DFT results

Crystal; Space group; System; Theory; Remark; top zone-centre optical mode [cm⁻¹]
In7P5Sb2; R3m; -; PBEsol; without LO-TO splitting; 313
Sn2Cd3STe4; R3m; -; HSE06; without LO-TO splitting; 240
SnBi4S7; P-3m1; +2.4% uniaxial strain along [11-20]; r2SCAN+rVV10; without LO-TO splitting; 260
PbSe2; Pa-3; -; HSE06; without LO-TO splitting; 282
ilmenite-type ZnTiO3; -; (0001) plane strained biaxially by +1.2%; r2SCAN; without LO-TO splitting; 689
MgZn5O6; P-3m1; under uniaxial strain of +1% in the [0001] direction; r2SCAN+D4; without LO-TO splitting; 621
Mg3CdTe4; P-4m2; -; SG4; without LO-TO splitting; 279
Mg4TaNbN6; Cm; +1.6% biaxial strain in the (100) plane; PBEsol; without LO-TO splitting; 832
NaHgSbTe4; I-4; -; LDA; without LO-TO splitting; 180
Fe2SnGe; P4/mmm; -; vdW-DF3-opt1; without LO-TO splitting; 292
CsBaAs; P4/nmm; -; PET-OMAD-S (machine-learned potential); without LO-TO splitting; 124
BaSr2CoSi2O8; P-3m1; -; CAM-B3LYP; "doubtful: the result may have an error that comes from the set-up or the analysis; without LO-TO splitting"; 1025
In2Ga2AsSb3; Pmm2; (100) plane strained biaxially by -1%; SG4; without LO-TO splitting; 221
CdI2-type HfSe2; -; -; r2SCAN+D3(BJ); without LO-TO splitting; 223
Ga4N2PAs; R3m; -; PBEsol; without LO-TO splitting; 606
Ir2Ga3; P-3m1; -; PBEsol; without LO-TO splitting; 245
BaAg2Br8; I422; -; SevenNet-l3i5 (machine-learned potential); without LO-TO splitting; 209
InAlPSb; Pmm2; on the lattice of InAlAsSb; PBEsol; without LO-TO splitting; 354
Ba3GeSn2O9; P-3m1; lattice fixed to that of Ba3PbSn2O9; HSE06; without LO-TO splitting; 661
Cd2HgZnS4; P-4m2; -; Stillinger-Weber (force field); without LO-TO splitting; 439
LaCoZn; P-6m2; lattice fixed to that of LaIrZn; PET-OMat-S (machine-learned potential); without LO-TO splitting; 175
TiTaCr4; F-43m; (110) plane strained biaxially by +2%; MACE-MPA-0 (machine-learned potential); without LO-TO splitting; 293
Rb2ZnGeS4; I-42m; -; r2SCAN; without LO-TO splitting; 392
CaHgIn2F10; P-1; -; PBEsol; without LO-TO splitting; 540
Zr2As; I4/mmm; -; HSE06; without LO-TO splitting; 291
H-phase Ti2AlN; -; (0001) in-plane biaxial strain of +1%, no out-of-plane cell relaxation; r2SCAN; without LO-TO splitting; 584
YAu4CuGa2; P4/mmm; -; PET-OMAD-S (machine-learned potential); without LO-TO splitting; 172
MgCd2ZnTe4; P-42m; -; PBEsol; without LO-TO splitting; 253
NiBiTe; Pmn2_1; -; PBEsol; without LO-TO splitting; 210
La2AlTe; P4/mmm; -; PET-OMat-S (machine-learned potential); without LO-TO splitting; 187
Ir2AgZn3; Cmmm; -; r2SCAN; without LO-TO splitting; 229
IrNiGe4; P4/mmm; -; MACE-MPA-0 (machine-learned potential); without LO-TO splitting; 202